First-principles data

## gaseous PCl2(NCO), name: dichloro(isocyanato)phosphine
ωB97M-V//ωB97X-D3(BJ) results
energy of the relaxed cation relative to the cation at the neutral geometry: -0.67 eV

## unimolecular decomposition IrH₂F⁻ → F + IrH₂⁻ in vacuum
ωB97M-V//ωB97X-D3(BJ) results
remark: not checked against measurements; unsure, as CCSD(T) disagrees; a ground state's spin is unsure
dissociation energy at 0 K: 5.60 eV

## amorphous indium gallium zinc oxide with an atomic ratio of In:Ga:Zn = 2:2:1, O atom (bonded to 2 In and 1 Zn; 2.39 Å from the defect) at interstitial H (charge +1; as a hydroxyl; nearest metals Ga at 2.4 Å, In at 2.6 Å, In at 2.7 Å, In at 3.0 Å and Ga at 3.3 Å)
LAK on r²SCAN geometries results
remark: such values missed their lab check; a learned potential made the glass; includes a lasting rearrangement of the glass
electric quadrupole coupling constant C_Q of the O-17 nucleus: 5.63 MHz

## gas-phase ion-pair formation e⁻ + SiCl2(NMe2)2 → SiCl(NMe2)2⁺ + Cl⁻ + e⁻
ωB97M-V//ωB97X-D3(BJ) results
remark: not checked against measurements
thermochemical threshold Eth(0 K): 7.11 eV

## the gas-phase dissociation RuF2(CO) → RuF2 + CO
r²SCAN-D4//ωB97X-D3(BJ) results
remark: not checked against measurements
BDE(0 K): 1.48 eV

## otherwise H-saturated Si(111), reaction B2H6(g) → BH3* + BH3(g) (dissociative adsorption) at two neighbouring top atoms (bare Si and bare Si), slab model with a 1.15 nm² lateral cell
rev-vdW-DF2//r²SCAN+rVV10 results
remark: not checked against measurements
precursor-state adsorption energy before reaction (negative = bound): -0.35 eV
reaction energy from separated reactants to separated products: 0.58 eV

## surface reaction Si(CH₃)₂(OC(CH₃)(CHC(CH₃)(O)))(ads) → acac(ads) + Si(CH₃)₂(ads) on Mo(110), acac: acetylacetonate
r²SCAN+rVV10//rev-vdW-DF2 results
remark: not checked against measurements
energy change of the surface reaction, each species adsorbed on its own: -0.31 eV

## Mo₅Si₃ (pentamolybdenum trisilicide) [I4/mcm, no. 140], native Mo interstitial, with one silicon atom dislodged from its original site
PBEsol + defect scattering theory results
remark: not checked against measurements; less reliable, as a host atom has left its site
direction-averaged residual resistivity per atomic percent in the dilute limit: 115 μΩ cm per at.%

## a-SiO₂/ML-MoS₂, S atom (bonded to 1 O at 1.57 Å and 3 Mo at 2.36 to 2.38 Å; 1.6 Å from the defect's centre; 1.2 Å into the monolayer MoS2 from the interface) at an O dangling bond (backed by one Si) (charge +1; 0.3 Å into the amorphous SiO2 from the interface) in a stack
r²SCAN ΔSCF on HSE06+D3(BJ) geometries results
remark: atoms' shifts narrowly missed their lab check; one small model of the interface; atoms move off their sites
core-level S 2p binding-energy shift (relative to the mean line inside the monolayer MoS2 without the defect): 3.35 eV

## GaP (gallium(III) phosphide), native Ga interstitial, charge +2, spin 1/2, about Td symmetry, nucleus: Ga with 4 P at 2.33 to 2.47 Å and 1 Ga at 2.87 Å, 2.87 Å from the atom with the most spin, mean of 6 alike
PBEsol on HSE06 geometries results
Voronoi spin population of the atom: 0.016 electrons

## the reaction Si2Cl6* → 2 SiCl3* on Si-terminated hexagonal MoSi2(10-11)
RPBE//rev-vdW-DF2 results
remark: a lower path, on which other bonds change too, may exist; only an estimate, as no saddle converged; the reactant is unbound in this method, so this means little
forward barrier Ea,fwd, referenced to the adsorbed reactant: 1.79 eV

## amorphous In-Zn oxide (In:Zn = 1:3), Zn atom (bonded to 4 O; 3.98 Å from the defect) at an O vacancy holding two H (charge +2; as one H on metal and a hydroxyl; the missing O was bonded to 1 In and 3 Zn; nearest metals Zn at 2.0 Å, Zn at 2.3 Å, Zn at 2.4 Å, In at 2.4 Å and Zn at 3.2 Å)
r2SCAN results
remark: such values missed their lab check; a learned potential made the glass
C_Q (e²qQ/h) of ⁶⁷Zn: -21.4 MHz
quadrupolar asymmetry parameter ηQ: 0.44

## the reaction CH2N* → CH2* + N* on Si-terminated tetragonal WSi2(112)
RPBE//rev-vdW-DF2 results
remark: the surface itself rearranges
forward barrier Ea,fwd, referenced to the adsorbed reactant: 1.05 eV

## fcc rhodium monohydride
rev-vdW-DF2 results
ω_max (no LO–TO splitting): 592 cm⁻¹
zero-point energy: 0.050 eV atom⁻¹
lattice vibrational entropy at T = 298 K per mol of formula units: 48.8 J/(mol K)

## indium zinc oxide (amorphous, 1 In per 5 Zn), Zn atom (bonded to 4 O; 2.99 Å from the defect) at an O vacancy holding one H (charge -1; as H on metal; the missing O was bonded to 1 In and 3 Zn; nearest metals Zn at 1.8 Å, Zn at 2.2 Å, In at 2.3 Å, Zn at 2.5 Å and Zn at 3.1 Å)
r2SCAN results
remark: not checked against measurements; a learned potential made the glass; it may ionize in a larger cell; metals trap two of the electrons, and in HSE06 such forms are almost never as stable as charge +1; without the cell's charged background, about 0.2 eV higher per unit of positive charge; with the core hole its sign may differ
Zn 1s XPS binding energy shift (initial-state approximation) referenced to the mean of all Zn sites in the defect-free film: 0.45 eV
Zn 1s BE shift (initial state only, same atom, defective minus pristine): -0.14 eV

## the gas-phase reaction ScCl2(NEtMe) → ScCl2 + NEtMe
a collision-limit estimate on ωB97M(2)//PBE0-D3(BJ) results
remark: not checked against measurements
log10(k∞,max/s⁻¹) at 200 °C: -22.4
log10(k∞,max/s⁻¹) at 300 °C: -15.1
log10(k∞,max/s⁻¹) at 400 °C: -10.0

## bare TiN(100), N atom (in C6H18N3Sn; bonded to 2 C and Sn, and to Ti of the surface; one of 2 alike) of reacted Sn(NMe2)4 (split into C6H18N3Sn (on Ti) and C2H6N (on Ti)), coverage 0.86 per nm²
RPBE ΔSCF on r²SCAN+rVV10 geometries results
remark: not checked against measurements; other products may be lower; the hole is probably overscreened in this small cell
N 1s BE shift vs. N bonded to 2 C and Sn in Sn(NMe2)4(g) (WF of adsorbate-free surface added): -1.91 eV

## hydrolytic cleavage of the indium–antimony bond of the InSb model compound In(OH)₂(H₂O)-SbH₂ by H2O in an aqueous medium, hydrolytic cleavage in neat water with 3 additional explicit waters
ωB97M-V/SMD//B3LYP-D4 results
remark: this method missed its lab check; no saddle was found, so a constrained structure stands in for it; includes the metal's uptake of water; the metal may hold too few waters
free energy of the second transition state (In–Sb bond breaking) relative to the isolated reactants at 25 °C: 69.9 kJ/mol

## Ir (iridium), Pd-vacancy complex (Pd(Ir)–V(Ir)), at the global minimum of its migration energy profile
r2SCAN results
remark: the same calculation in PBEsol missed its lab check
relaxation volume ΔV_rel: -4.7 Å3

## Ag₅Sr [P6/mmm, no. 191]
r2SCAN results
remark: not checked against measurements
ballistic-limit conductance per cross-sectional area, current crossing the (0001) plane: 0.768 ×10¹⁵ S/m²
ballistic-limit conductance per cross-sectional area, current crossing the (101̄0) plane: 0.526 ×10¹⁵ S/m²
ballistic-limit conductance per cross-sectional area, current crossing the (112̄0) plane: 0.540 ×10¹⁵ S/m²
ballistic-limit conductance per cross-sectional area, current crossing the (101̄1) plane: 0.704 ×10¹⁵ S/m²
direction-averaged specific Sharvin conductance: 0.633 ×10¹⁵ S/m²

## amorphous Si₂₈B₂₄N₅₄C₈H₁₀ cell representing SiBCN with 8 at.% H, reaction Si-N + HF → Si-F + H-N of one molecule with one Si-N bond, single site selected for low ETS, d(Si–N) = 1.8 Å, attacked Si bonded to 3 N + 1 C, leaving N to 3 Si, ∠Si–N–Si = 100° and 107° from this bond
PBE0-D3(BJ) on r²SCAN+rVV10 geometries results
remark: barely checked against measurements; the glass is a bond-switching model; this glass's gap and easiest reactions may be those of defects; probably about 0.2 eV too low, to judge by coupled cluster on molecules; the attacked bond doesn't fully break
saddle-point energy (isolated molecule + pristine glass taken as zero): -0.23 eV
ΔE‡ relative to the molecule's lowest minimum beside the bond: 0.60 eV

## α-cristobalite SiO2(101) with 4.9 single silanols per nm², Ti atom (in C12H33N4Ti; bonded to 4 N, and to O of the surface) of reacted Ti(NEtMe)4 (turned into C12H33N4Ti (with H from the slab, on O)), coverage 0.61 per nm²
HSE06 ΔSCF on r²SCAN+rVV10 geometries results
remark: its lab check passed, but had no case like this; its calibration, in a metal, may not carry over; other products may be lower; less sure for a transition metal in a compound
binding energy Eb of the titanium 2p3/2 level with respect to the vacuum level of the surface without adsorbates (calibrated to one measured line): 461.48 eV

## CH2 adsorbed on Al-terminated RuAl(100)
RPBE//rev-vdW-DF2 results
remark: the same calculation in rev-vdW-DF2 missed its lab check
ΔEf [CH₄(g)/H₂(g) reference]: 1.33 eV

## N on O's site in amorphous In-Ga-Zn oxide (In:Ga:Zn = 3:1:1), at an O site originally bonded to Ga at 1.87 Å, In at 2.18 Å, In at 2.25 Å, In at 2.30 Å
HSE06 results
remark: a learned potential made the glass; not checked against measurements, and a related check on crystals missed; a single hole may be bound too weakly; one site in one model
donor ionization energy (+1/0): 0.90 eV
(0/-1) level's depth below the conduction band minimum: 1.02 eV
(+1/0) level relative to the valence band maximum: 1.32 eV
acceptor ionization energy (0/-1): 1.20 eV

## O vacancy near the interface of the (001) face of monoclinic HfO₂ on amorphous SiO₂, 0.6 Å deep in the a-SiO₂ layer measured from interface 1, bonded to 1 Hf and 1 Si
HISS results
remark: one site in one model; a metastable level in HSE06; the same calculation in HSE06 missed its lab check
trap energy above the monoclinic HfO₂ valence band, +2/+1 transition: 5.56 eV
trap energy above the monoclinic HfO₂ valence band, +1/0 transition: 4.01 eV

## Ge(110) surface with all other sites capped by H, gain peak (mostly the Si-H stretch of SiH2 bonded to C and Ge) in the infrared difference spectrum (after less before, reacting groups only, field normal to the surface, 20 cm-1 line width) of the step SiH3CH3(g) → SiH2CH3* + H* (at two bonded surface atoms (bare Ge and bare Ge)), computational cell 1.4 nm² in area
r²SCAN+rVV10 results
remark: the product may have lower forms
harmonic frequency: 2189 cm⁻¹

## O interstitial in amorphous InGaZnO₄, at a site where it rests at charge 0 as a peroxide ion, with O bonded to In at 2.22 Å, and O bonded to Ga at 1.92 Å, Ga at 2.08 Å, In at 2.39 Å, Fermi level at the conduction band minimum, against ½O2
HSE06 results
remark: a learned potential made the glass; not checked against measurements, and a related check on crystals missed; one site in one model; includes a lasting rearrangement of the glass
defect formation energy, q = -2: -1.06 eV

## gallium zinc oxide (amorphous, 1 Ga per 5 Zn), O vacancy holding one H (charge 0; as H on metal; the missing O was bonded to 1 Ga and 3 Zn; nearest metals Ga at 1.7 Å, Zn at 2.0 Å, Zn at 2.0 Å, Zn at 2.2 Å and Zn at 3.1 Å)
r2SCAN results
remark: not checked against measurements; a learned potential made the glass; this form is never the stable one in HSE06
rms EPR linewidth ΔB_rms (whole pattern, In, Ga and H hyperfine structure): 62.3 mT
standard deviation of the full EPR spectrum due to In, Ga and H hyperfine splittings excluding the largest-contributing nucleus: 1.6 mT
spin delocalization (participation ratio, fraction of the ~150-atom cell): 0.052

## amorphous hydrogenated silicon carbonitride (a-SiCN:H) containing 39 at.% hydrogen (Si₃₆N₂₂C₂₈H₅₄ model), one He atom, site of lowest insertion energy in one supercell, nearest atom of the unperturbed glass 2.68 Å from its center, tightest contact He–H 2.68 Å, thermal motion neglected
r²SCAN+rVV10 results
remark: the glass is a bond-switching model
He Bader charge: -0.01 e
maximum atomic displacement of the glass: 0.01 Å
energy cost of deforming the glass: 0.00 eV

## amorphous indium gallium zinc oxide with an atomic ratio of In:Ga:Zn = 1:1:4, O atom (neighbours Zn at 1.89 Å (which has 3 O), Zn at 2.05 Å (5 O), Zn at 2.06 Å (4 O), Zn at 2.15 Å (4 O); 2.86 Å from the defect) at an O vacancy (charge 0; the missing O was bonded to 4 Zn; nearest metals Zn at 1.7 Å, Zn at 1.8 Å, Zn at 2.0 Å, Zn at 2.1 Å and Zn at 2.8 Å)
r²SCAN with half a core hole results
remark: such values missed their lab check; a learned potential made the glass
O K-edge XANES onset shift (same atom, with defect minus without): -0.28 eV
O K-edge XANES centroid shift (same atom, with defect minus without): -0.20 eV

## Cl atom transfer from adsorbed SiH₂Cl₂ to the Si-terminated NbSi₂(101̄2) surface, leaving SiH₂Cl*
harmonic transition-state theory on optB88-vdW//rev-vdW-DF2 results
remark: the same calculation in rev-vdW-DF2 missed its lab check on barriers
log10 of the rate constant of the forward reaction in s⁻¹ at 200 °C: 9.8
log10 of the rate constant of the forward reaction in s⁻¹ at 300 °C: 10.3
log10 of the rate constant of the forward reaction in s⁻¹ at 400 °C: 10.6
log10 kb (s⁻¹ per site, unit coverages) at 300 °C: 5.1
reactive sticking coefficient at 300 °C (log10): -0.2

## gas-phase dissociative ionization e⁻ + P(OEt)2 → P(OEt) + OEt⁺ (rearranged) + 2 e⁻
PBE0-D3(BJ)//ωB97X-D3(BJ) results
remark: not checked against measurements
thermochemical threshold Eth(0 K): 9.81 eV